DFT results

formula & symmetry & system & method & remark & equilibrium activation energy of diffusion by Ti vacancies, from its most stable site (Ru-rich) [eV] & equilibrium activation energy of diffusion by Ti vacancies, from its most stable site (Ti-rich) [eV] \\
\hline
RuTi & Pm-3m & dissolved Zn, rich limits set by the pure elements or spontaneous vacancies, ignoring other compounds & PBEsol on r²SCAN geometries & the same calculation in r2SCAN missed its lab check; may not be converged with the cell's size; this route is in doubt & 5.21 & 7.76 \\